When an added Y atom in a-Ta2O5 (charge +3, mean over cells) is calculated with HSE06 on r2SCAN geometries (remark: not checked against measurements; a learned potential made the glass), the barrier to migrate 10 Å from its lowest site is 2.78 eV.
When a vacuum-separated Hf0.5Zr0.5O2 (100) slab containing 6 cation planes and constructed from the non-centrosymmetric orthorhombic structure (space group Pca2_1) (polar axis c, Hf and Zr in alternate planes, 1×2 cell, bare, doped with 2 Sm for Hf and 1 O vacancy per 51 Å² cell, dopants in the second cation layer at the face with the lower vacuum level before doping) is calculated with r2SCAN+rVV10 (remark: not checked against measurements), the mean effective coordination number of Sm is 5.9, the mean bond length of Sm is 2.300 Å, the mean Bader charge of Sm is 2.10 e, the shortest distance from Sm to Sm is 3.61 Å, the shortest distance from Sm to O vacancy is 1.99 Å and the mean change in the bond vectors far from the dopants is 0.02 Å.
We ran r2SCAN+rVV10 on a Zr atom (in ClZr; bonded to Cl, and to 3 O of the surface) of the adsorbed product of the step O-H* + (O)2ZrCl2* → (O)3ZrCl* + HCl (earlier: ZrCl4 binds at O-H and loses Cl as HCl, then the grafted group loses Cl as HCl to another O-H) on hydroxylated α-Al2O3(0001) (15.3 bridging OH/nm²) (coverage 0.73 per nm²) (remark: the product may have lower forms) and found that its bond length Zr-Cl is 2.43 Å, its shortest bond length Zr-O (to the surface) is 1.91 Å, its longest bond length Zr-O (to the surface) is 1.93 Å and its height above the adsorbate-free surface's top heavy atom is 0.9 Å.
We ran r2SCAN meta-GGA on H(i) in cubic CoSi2 (Fm-3m) (another low site, H next to 2 Si and 2 Co, 1.33 Å from the nearest ideal Si site) and found that its shortest H-Si distance is 1.63 Å and its shortest H-Co distance is 1.75 Å.